| compound | symmetry | case | theory | remark | result |
|---|---|---|---|---|---|
| AsGa3N3Sb | P3m1 | using the Ga3AlN3As cell parameters | r2SCAN meta-GGA | - | mean distance to the nearest neighbour 1.967 Å; mean distance from the Sb site to its 3 nearest neighbours 2.145 Å |
| LaNiSb | P63/mmc | - | r2SCAN meta-GGA | - | formation energy -0.97 eV per atom |
| ordered Ge0.125Si0.875 | P3m1 | ε_biax = -1.5% in the (10-10) plane | GFN1-xTB (tight binding) | - | energy relative to the unstrained cell 5.420 meV/atom; mean in-plane stress, positive in tension -2.640 GPa |
| RhPt2Zn | Cmmm | -4.5% biaxial strain in the (001) plane | HSEsol | doubtful | density of states within about 0.2 eV of the Fermi level 0.543 states/eV per atom |
| AgSiY2 | Fm-3m | - | r2SCAN meta-GGA | - | density 5.758 g/cm³; mean distance to the nearest neighbour 3.086 Å; lattice constant a 7.126 Å; mean distance from the Y site to its 8 nearest neighbours 3.086 Å |
| Ag2Cu | I4/mcm | - | r2SCAN meta-GGA | - | volume 15.8 Å³ per atom |
| HfP2Sn3Zr4 | Fmmm | - | HSE06 hybrid DFT | - | lowest optical phonon at the zone centre (negative if imaginary) -162.9 cm⁻¹ |
| CaCrOS | Cmc21 | - | AM05 | - | magnetic moment 0.00 μB per atom |
| Ga2PtRhTi2 | P-6m2 | ε_biax = +0.8% in the (0001) plane | HSE06 hybrid DFT | without LO-TO splitting | highest zone-center phonon 308 cm⁻¹ |
| CGaW2 | R3m | - | MACE-MPA-0 (machine-learned potential) | - | volume 13.1 Å³ per atom |
| BaCu4Sb4Sr3 | C2/m | - | rev-vdW-DF2 | - | density of states within about 0.4 eV of the Fermi level 0.212 states/eV per atom |
| 2H delafossite copper(I) aluminate | - | ε_biax = -3.6% in the (11-20) plane | LDA (VWN) | - | calculated smallest direct gap 2.450 eV |